DFT results

CdCu2In2S2Se3 in Cm by DFT (LDA) → E_f -0.51 eV per atom
CuCoP in F-43m by rev-vdW-DF2 → DOS near EF (about ±0.2 eV) 0.820 states/eV per atom, Fermi velocity averaged over the Fermi surface 4.436 10⁵ m/s
ordered Ba1.5Sr0.5CuO2Se in I4mm by SevenNet-0 (machine-learned potential) → mean atomic volume 20.3 Å³/atom
AgAlSe2 in P-4m2 by DFT (r2SCAN) → structural energy difference relative to the I-42d form 36.89 meV per atom